Within harmonic transition-state theory on rev-vdW-DF2, the elementary step SiC* → C* + Si* on Al₃Sc(111) (Al/Sc-terminated) (remark: this method missed its lab check on barriers) is found to have a log10 k_fwd (s⁻¹) at 200 °C of 6.6, a log10 k_fwd (s⁻¹) at 300 °C of 7.7 and a log10 k_fwd (s⁻¹) at 400 °C of 8.4. Within GGA-PBEsol, wurtzite-structure ZnO containing 4.17 at.% lithium and 4.17 at.% boron relative to total cations (stress-free, one quasi-random Zn44Li2B2O48 cell) (remark: not checked against measurements) is found to have an a lattice parameter of 3.192 Å and a c-axis lattice constant of 5.158 Å. Within transition-state theory on HSE06-D3(BJ)//r2SCAN+rVV10, the etch step (*Si)2SiBr2 + HBr(g) → (*Si)SiBr3 + *SiH (HBr breaking the Si-Si back bond; once the site has reacted with 1 HBr) on Si(100)-(2×1):Br with one Br on each dimer atom (1.18 nm² cell) (remark: r2SCAN+rVV10 missed its lab check on barriers; a lower path may exist; includes the strain of a crowded layer) is found to have a log10 of the rate of passing over the activation barrier in s⁻¹ per available site, gas reactant at 1 Torr, 25 °C of -25.2, a log10 of the rate of passing over the activation barrier in s⁻¹ per available site, gas reactant at 1 Torr, 250 °C of -13.4, a log10 of the rate of passing over the activation barrier in s⁻¹ per available site, gas reactant at 1 Torr, 600 °C of -7.1, a log10 k_ads→TS (s⁻¹) at 25 °C, adsorbed state as reactant of -20.1, a log10 k_ads→TS (s⁻¹) at 250 °C, adsorbed state as reactant of -6.7 and a log10 k_ads→TS (s⁻¹) at 600 °C, adsorbed state as reactant of 0.4. Within rev-vdW-DF2, the reaction CHCO* → CH* + CO* on Ru(0001) (remark: this method missed its lab check) is found to have a barrier height from the adsorbed reactant to the transition state of 0.36 eV. the gas-phase dissociative electron attachment e⁻ + ReO(NMe2) → ReO + NMe2⁻ was studied in PBE0-D3(BJ)//ωB97X-D3(BJ) (remark: not checked against measurements; a ground state's spin is unsure; lacks the spin-orbit correction), where its thermodynamic threshold energy at 0 K equals 3.55 eV. The complex formed by P replacing Si and B replacing Si in low quartz (silica) (charge +1, spin 1/2, about C1 symmetry, nucleus: P with 4 O at 1.51 to 1.54 Å, part of the defect, 3.87 Å from the atom with the most spin) was studied in HSE (remark: the isotropic part lacks core polarization), where its ³¹P A-tensor principal component of least magnitude equals -2.06 MHz, its intermediate-magnitude principal value of the ³¹P hyperfine tensor equals -3.17 MHz and its ³¹P A-tensor principal component of greatest magnitude equals -3.24 MHz. The reaction Si-O + HCl → Si-Cl + H-O of one molecule with one Si-O bond in Si₃₂P₄O₇₄ model of phosphosilicate glass with one phosphorus atom per eight silicon atoms (at one 1.62 Å bond picked as typical, with the attacked Si bonded to 4 O, and the leaving O to 2 Si at an angle of 141° to the bond) was studied in rev-vdW-DF2 on r2SCAN+rVV10 geometries (remark: not checked against measurements; the glass is a bond-switching model), where its E(pre-reaction complex) − E(empty glass) − E(free molecule) equals 0.23 eV. Within a collision-limit estimate on ωB97M-V//PBE0-D3(BJ), the gas-phase reaction TiCl3Br → TiCl2Br + Cl (remark: not checked against measurements) is found to have an upper bound on log10(k∞/s⁻¹) at 200 °C of -21.3, an upper bound on log10(k∞/s⁻¹) at 300 °C of -14.6 and an upper bound on log10(k∞/s⁻¹) at 400 °C of -9.9. Within r2SCAN ΔSCF on r2SCAN+rVV10 geometries, an N atom (bonded to 2 C, and to Zn of the surface) of intact adsorbed pyridine on bare amorphous InGaZnO4 (coverage 0.86 per nm²) (remark: its lab check passed, but had no case like this; one small patch, and a learned potential made the glass) is found to have a N 1s core-level binding energy (CLBE, from the surface's pre-adsorption vacuum level, aligned to one measured peak) of 406.03 eV. One impact of a neutral 8 eV He atom on clean W(100) (incident along the normal, on a line that passes 0.77 Å from W at the top and 1.23 Å from W 1.5 Å below the top, slab at 0 K) was studied in r2SCAN molecular dynamics (remark: one trajectory, not a mean), where its kinetic energy of the atoms remaining in or on the target in the last MD frame (111 fs) equals 0.09 eV, its potential-energy increase ΔE_p in the final frame, at 111 fs equals 0.28 eV and its energy extracted by the damping forces emulating the rest of the solid over the whole 111 fs run equals 0.01 eV. Mo (molybdenum) (Im3̄m, no. 229) (in uniaxial strain normal to (100), lateral lattice held) was studied in r²SCAN, where its separation of the neighboring molybdenum atoms pulled apart most under tensile loading to 0% strain equals 3.151 Å, its separation of the neighboring molybdenum atoms pulled apart most under tensile loading to 1.2% strain equals 3.189 Å, its separation of the neighboring molybdenum atoms pulled apart most under tensile loading to 3% strain equals 3.246 Å, its separation of the neighboring molybdenum atoms pulled apart most under tensile loading to 6% strain equals 3.340 Å and its separation of the neighboring molybdenum atoms pulled apart most under tensile loading to 9% strain equals 3.435 Å. Within rev-vdW-DF2, MoF₅* dissociation to MoF₄* and F* on the Mo/N termination of β-Mo₂N(001) (remark: this method puts whole depositions too far uphill) is found to have an energy change of the surface reaction, each species adsorbed on its own of -0.33 eV. An O atom (of a hydroxyl; neighbours In at 2.15 Å (which has 6 O), In at 2.16 Å (5 O), In at 2.64 Å (6 O); H at 0.970 Å; 0.97 Å from the defect) at interstitial H (charge +1; as a hydroxyl; nearest metals In at 2.5 Å, In at 2.6 Å, In at 2.9 Å, In at 3.2 Å and Zn at 3.2 Å) in amorphous In-Zn oxide (In:Zn = 1:1) was studied in r²SCAN (remark: not checked against measurements; a learned potential made the glass; includes a lasting rearrangement of the glass; without the cell's charged background, about 0.2 eV higher per unit of positive charge; with the core hole its sign may differ), where its O 1s XPS binding energy shift (initial-state approximation) referenced to the mean of all O sites in the defect-free film equals 1.30 eV and its initial-state O 1s core-level binding energy shift relative to the same atom in the defect-free structure equals 1.48 eV. AlN (wurtzite, P6_3mc) ((0001) film at -3% biaxial strain, uniform polarization reversal through the layered hexagonal structure) was studied in LDA (remark: not checked against measurements), where its transition-state energy for polarization switching, relative to the initial polar state equals 685.1 meV per formula unit. Within PW6B95-D3(BJ)//ωB97X-D3(BJ), the gas-phase proton-transfer reaction WCl₆ + N₂H₄ → W(NH₂NH)Cl₅ + HCl (remark: the same calculation in ωB97M-V missed its lab check on transition metals' reaction enthalpies) is found to have a reaction enthalpy ΔH_r (298 K) of -50.5 kJ mol⁻¹. the transition state of the gas-phase reaction Hf(CH3O)3Cp + cyclo[NHSiH2NHSiH2] → Hf(cyclo[NSiH2NHSiH2])(CH3O)2Cp + CH3OH (singlet path; second reactant: a molecular model of a silazane ring of two Si; surface modeled: silicon nitride) was studied in ωB97X-D3(BJ), where its H-O distance (forming bond) equals 1.11 Å and its Mayer bond order (MBO) of the H–O bond being formed equals 0.62.